According to DFT-PBEsol, Sc10As3Te3 (P-62m) has a crystallographic density D_x of 5.41 g/cm^3, a decomposition energy (negative if stable) of 47 meV atom⁻¹ and a density of states at the Fermi level of 0.67 per eV per atom. At the MPB, on r2SCAN with the gap of HSE06 level, chalcopyrite BeSnP2 shows a smallest centre-to-centre separation of a waveguide pair at λ = 1550 nm of 1133 nm. At the r2SCAN+U level, copper(II) chromite (CuCr2O4) (I4_1/amd) (remark: without LO-TO splitting) shows a maximum zone-center phonon frequency (no LO-TO splitting) of 646 cm⁻¹. At the TASK level, K4TeO5 (I4) shows a computed TASK lowest direct band gap minus fundamental band gap of 0.04 eV. At the r2SCAN+rVV10 level, a (011)-oriented surface of rubidium pentasulfide (Rb2S5) (P2_12_12_1) shows a γ_surf of 0.26 J/m². At the r2SCAN with independent particles and HSE06's gap, at 589 nm level, MgZnS2 (P-4m2) shows an optical birefringence at λ = 589 nm (provided ħω is below the direct bandgap) of 0.015 and a refractive index at 589 nm (for photon energies below the direct gap) of 2.19. According to DFT-r2SCAN, the (20-1) surface of Sc6O5 (C2/m) has a γ_surf of 1.34 J/m². According to r2SCAN, for the best-conducting or the mean polarisation, LiZn3Ga (Cmcm) has a lowest plasmon energy (best-conducting or mean polarization) of 12.45 eV. At the r2SCAN, with independent particles level, Ba3Pt2Zn2As4 (C2/m) shows a k_film(365 nm) of 2.05 and a n_film(365 nm) of 2.63. At the Boltzmann equation in PET-MAD, on a structure that the potential relaxed and DFT didn't, with W's mass set to 92.9 level, zinc tungstate (ZnWO4) (P2/c) (temperature: 300, mass of: W, mass: 92.9) shows an off-diagonal share of the phonon thermal conductivity at 300 K (BTE, machine-learned force field, mass of one atomic species changed) of 12.37 %, a Γ_4ph/Γ_total of heat-carrying modes (300 K, MLIP-based BTE, modified mass for one element) of 8.2 %, a mean free path above which phonons carry half of the heat at 300 K (Boltzmann transport equation, machine-learned potential, altered mass for one element) of 7.6 nm, a κ_L along a at 300 K (MLIP + BTE, one element's mass changed) of 3.46 W/m-K, a MLIP-based phonon thermal conductivity in the b direction at 300 K from Boltzmann transport theory with one element's mass artificially altered of 2.19 W/m-K and a c-axis lattice thermal conductivity κ_l at T = 300 K from Boltzmann transport with a machine-learning force field (MLFF) and a modified mass for one atomic species of 5.69 W/m-K. At the DFT-r2SCAN level, TiMo2B2 (P4/mbm) shows a V/N of 11.2 Å3/atom. In the lab, ZrS2 (P-3m1) shows a thermal conductivity of 2.22 W/(m K). According to Boltzmann equation in PET-MAD, on a structure that the potential relaxed and DFT didn't, zirconium(IV) sulfide (ZrS2) (P-3m1) (temperature: 300) has a MLIP-BTE ⟨κ_lat⟩ at 300 K of 9.80 W/m-K, a κ_L,avg (300 K, isotopically pure, BTE, MLIP) of 9.96 W/m-K, a mean ratio of phonon linewidth to phonon frequency at 300 K from the Boltzmann equation with MLIP force constants of 3.56 %, a proportion of lattice thermal conductivity due to interband phonon tunnelling at 300 K (Boltzmann transport, machine-learned interatomic potential) of 0.96 %, a 4ph share of the total scattering rate of heat-carrying phonons at 300 K (phonon BTE with an ML potential) of 10.0 % and a mean free path above which phonons carry half of the heat at 300 K (Boltzmann transport, machine-learned potential) of 46.4 nm.